Simulation summary

With PET-OMat-S (machine-learned potential), we obtain for Sc6GaN7 in R-3 a Hill-averaged shear modulus GH of 130.2 GPa, a polycrystalline Young's modulus (Hill) of 318.9 GPa, an elastic constant C11 of 379.6 GPa, an elastic constant C12 of 106.1 GPa, an elastic constant C13 of 91.89 GPa and an elastic constant C33 of 396.5 GPa.
With r2SCAN+SOC, we obtain for Co1 Pt1 Si4 in R3̄m an atomic volume of 14.1 Å3/atom.
Calculations on Ge1 Sc4 Sn3 Ta4 in I4mm with HSE06 hybrid DFT yield an E_form of -0.50 eV/atom.
Calculations on H1 K1 Sn1 in P2₁/m with r2SCAN meta-GGA yield an atomic volume of 27.6 Å3/atom.
With r2SCAN+D3(BJ), we obtain for Hf1 S5 Se1 Sn2 in Cm a cell parameter a of 13.63 angstrom, a unit-cell parameter b of 3.670 angstrom, a c-axis lattice parameter of 8.805 angstrom, a density of 5.129 g/cc, an average nearest-neighbor distance ⟨dNN⟩ of 2.564 angstrom and a conventional unit-cell parameter β of 105.6 deg.
With r2SCAN+D3(BJ)-ATM, we obtain for CsTaO3 in Pm-3m (remark: doubtful) a wavenumber of the lowest-lying optical phonon at the Brillouin zone centre (negative if imaginary) of -267.9 cm^-1.
With r2SCAN+SOC, we obtain for Al1 As2 In5 Sb4 in P3m1 (ε_biax = -2% in the (0001) plane) an atomic volume of 31.0 Å3/atom.
Calculations on As2 In3 P2 Sb1 in Amm2 (using the In₃GaP₂As₂ cell parameters) with AM05 yield a density of states N(E) averaged over approximately EF ± 0.2 eV of 0.247 states/eV per atom.